ωB97M-V//ωB97X-D3(BJ) run on the gas-phase dissociative ionization e⁻ + ZrPhCl3 → ZrCl3 + Ph⁺ + 2 e⁻ (remark: not checked against measurements) finished: thermochemical onset at 0 K = 11.49 eV
r2SCAN-D4//ωB97X-D3(BJ) run on H⁻ production by DEA to gas-phase HfH4 with HfH3 as the neutral fragment (remark: not checked against measurements) finished: thermochemical onset at 0 K = 2.59 eV
ωB97M-V//ωB97X-D3(BJ) run on gas-phase dissociative ionization e⁻ + Ga(MeCp)Me2 → Ga(MeCp)Me + CH3⁺ + 2 e⁻ (remark: not checked against measurements) finished: thermochemical onset at 0 K = 12.85 eV
B2GP-PLYP-D3(BJ)//ωB97X-D3(BJ) run on gas-phase ion-pair dissociation e⁻ + GaH3(CO) → GaH2(CO)⁺ + H⁻ + e⁻ (remark: not checked against measurements) finished: thermochemical onset at 0 K = 9.34 eV
PBE0-D3(BJ)//ωB97X-D3(BJ) run on gas-phase ion-pair formation e⁻ + MoCl3(NEtMe) → MoCl2(NEtMe)⁺ (rearranged) + Cl⁻ + e⁻ (remark: not checked against measurements) finished: thermochemical onset at 0 K = 7.47 eV
CCSD(T)//ωB97X-D3(BJ) run on gas-phase dissociative electron attachment e⁻ + GaMe2(NH3) → GaMe(NH3) + CH3⁻ (remark: not checked against measurements) finished: thermochemical onset at 0 K = 1.60 eV
PBE0-D3(BJ)//ωB97X-D3(BJ) run on reaction TaCl5(OH2)(g) + e⁻ → TaCl5⁻(g) + H2O(g) (remark: not checked against measurements) finished: thermochemical onset at 0 K = -1.82 eV
PBE0-D3(BJ)//ωB97X-D3(BJ) run on gas-phase dissociative ionization e⁻ + MnCpF → MnCp⁺ + F + 2 e⁻ (remark: not checked against measurements) finished: thermochemical onset at 0 K = 12.04 eV
r2SCAN-D4//ωB97X-D3(BJ) run on reaction RuI(CO)(g) + e⁻ → RuI⁻(g) + CO(g) (remark: not checked against measurements; a ground state's spin is unsure) finished: thermochemical onset at 0 K = 0.59 eV
PBE0-D3(BJ)//ωB97X-D3(BJ) run on Cl-atom loss on electron ionization of gaseous PdOCl (products: PdO⁺ + Cl + 2 e⁻) (remark: not checked against measurements) finished: thermochemical onset at 0 K = 11.97 eV
PBE0-D3(BJ)//ωB97X-D3(BJ) run on gas-phase dissociative ionization e⁻ + Si(NH2)(NMe2)3 → Si(NH2)(NMe2)2 + NMe2⁺ + 2 e⁻ (remark: not checked against measurements; a ground state's spin is unsure; the ion is taken intact, though it has a lower isomer) finished: thermochemical onset at 0 K = 12.69 eV
B2GP-PLYP-D3(BJ)//ωB97X-D3(BJ) run on Cl⁻ formation from gas-phase SiCl by electron attachment with loss of atomic Si (remark: not checked against measurements) finished: thermochemical onset at 0 K = 0.82 eV
B2GP-PLYP-D3(BJ)//ωB97X-D3(BJ) run on gas-phase dissociative electron attachment e⁻ + Ru(allyl)Cl(CO)2 → RuCl(CO)2 + allyl⁻ (remark: not checked against measurements) finished: thermochemical onset at 0 K = 2.05 eV
ωB97M-V//ωB97X-D3(BJ) run on the gas-phase dissociative electron attachment e⁻ + TiCp(OH) → TiCp + OH⁻ (remark: not checked against measurements; a ground state's spin is unsure) finished: thermochemical onset at 0 K = 3.81 eV
PBE0-D3(BJ)//ωB97X-D3(BJ) run on the gas-phase dissociative ionization e⁻ + Hf(NH2)3(NMe2) → Hf(NH2)2(NMe2)⁺ + NH2 + 2 e⁻ (remark: not checked against measurements) finished: thermochemical onset at 0 K = 10.00 eV
ωB97M-V//ωB97X-D3(BJ) run on formation of the MoOCl⁺/OH⁻ ion pair in electron collisions with free MoOCl(OH) molecules (remark: not checked against measurements) finished: thermochemical onset at 0 K = 11.12 eV
ωB97M-V//ωB97X-D3(BJ) run on the gas-phase dissociative ionization e⁻ + GeMe2(CF3) → GeMe2 + CF3⁺ + 2 e⁻ (remark: not checked against measurements; a structure keeps a stray imaginary mode) finished: thermochemical onset at 0 K = 11.04 eV
ωB97M-V//ωB97X-D3(BJ) run on dissociative ionization of gaseous Ga(SiCl3)Cl2 to GaCl2⁺ + SiCl3 + 2e⁻ by electron impact (remark: not checked against measurements) finished: thermochemical onset at 0 K = 10.99 eV
ωB97M-V//ωB97X-D3(BJ) run on the gas-phase dissociative electron attachment e⁻ + AlMe2Ph → AlMePh⁻ + CH3 (remark: not checked against measurements) finished: thermochemical onset at 0 K = 2.50 eV
ωB97M-V//ωB97X-D3(BJ) run on the gas-phase dissociative electron attachment e⁻ + Mo(NtBu)(OH) → Mo(NtBu) + OH⁻ (remark: not checked against measurements; a ground state's spin is unsure) finished: thermochemical onset at 0 K = 3.32 eV
ωB97M-V//ωB97X-D3(BJ) run on gas-phase dissociative ionization e⁻ + TaCl(NMe2) → TaCl⁺ + NMe2 + 2 e⁻ (remark: not checked against measurements; a ground state's spin is unsure; spin-contaminated) finished: thermochemical onset at 0 K = 11.79 eV
B2GP-PLYP-D3(BJ)//ωB97X-D3(BJ) run on gas-phase ion-pair formation e⁻ + SiPhCl3 → SiPhCl2⁺ + Cl⁻ + e⁻ (remark: not checked against measurements) finished: thermochemical onset at 0 K = 7.91 eV
CCSD(T)//ωB97X-D3(BJ) run on the gas-phase dissociative ionization e⁻ + MoMeCl2 → MoCl2 + CH3⁺ + 2 e⁻ (remark: not checked against measurements) finished: thermochemical onset at 0 K = 12.26 eV
B2GP-PLYP-D3(BJ)//ωB97X-D3(BJ) run on reaction MgF(NH2)(g) + e⁻ → MgF⁻(g) + NH2(g) (remark: not checked against measurements) finished: thermochemical onset at 0 K = 2.21 eV